Computed values

r2SCAN ΔSCF gives interstitial Ta in monoclinic HfO2 (P21/c) (charge +3, atom: Hf with 7 O at 2.03 to 2.33 Å and 1 Ta at 2.52 Å, 2.5 Å from the defect) (remark: such values missed their lab check, which had only other elements; the ground state's spin is unsure; the frozen core may make Hf's shifts 10 to 20% too large) an initial-state contribution to the Hf 4f core-level shift relative to the perfect crystal of -0.27 eV.